Simulation summary

According to hybrid DFT (HSE06), tetragonal TaPt$_6$Sn (P4/mmm, No. 123) has a compression modulus of 242 GPa.
At the MACE-MPA-0 (machine-learned potential) level, MgNi2Al (P63/mmc) shows a compression modulus of 103 GPa.
At the DFT-PBEsol level, rhombohedral KB$_2$SbO$_6$ (R$\bar{3}$, No. 148) shows a compression modulus of 62 GPa.
According to MACE-MPA-0 (machine-learned potential), trigonal Hg$_2$ZnSeTe$_2$ (P3m1, No. 156) has a compression modulus of 39 GPa.
According to DFT-PBEsol, tetragonal VCuIn$_2$ (P4/mmm, No. 123) has a compression modulus of 119 GPa.
According to HISS, monoclinic NBT (C2/c, No. 15) has a compression modulus of 43 GPa.
According to DFT (r2SCAN), triclinic AlPTe$_2$Se$_2$ (P1, No. 1) has a compression modulus of 18 GPa.
At the DFT (r2SCAN) level, LiMgBN2 (I-4m2) shows a compression modulus of 87 GPa.
According to MACE-MPA-0 (machine-learned potential), tetragonal Ag$_2$CdSiO$_4$ (I$\bar{4}$, No. 82) has a compression modulus of 90 GPa.
At the hybrid DFT (HSE06) level, RbLaS2 (R-3m) shows a compression modulus of 40 GPa.
According to PET-OMAD-S (machine-learned potential), cubic W$_3$Sn (Pm$\bar{3}$n, No. 223) has a compression modulus of 246 GPa.
According to SevenNet-l3i5 (machine-learned potential), trigonal SnHg$_3$STe$_3$ (P3m1, No. 156) has a compression modulus of 28 GPa.
At the MACE-MPA-0 (machine-learned potential) level, tetragonal Y$_5$SbBi$_4$ (I4/m, No. 87) shows a compression modulus of 53 GPa.
At the SevenNet-0 (machine-learned potential) level, orthorhombic Ce$_2$N$_2$Cl$_5$ (Cmmm, No. 65) shows a compression modulus of 22 GPa.
At the DFT (r2SCAN) level, tetragonal Rh$_2$CoAl$_4$ (P4/mmm, No. 123) shows a compression modulus of 170 GPa.
According to PET-OMAD-S (machine-learned potential), trigonal RbCdBiBr$_6$ (P312, No. 149) (on the lattice of CsCdBiBr6) has a compression modulus of 9 GPa.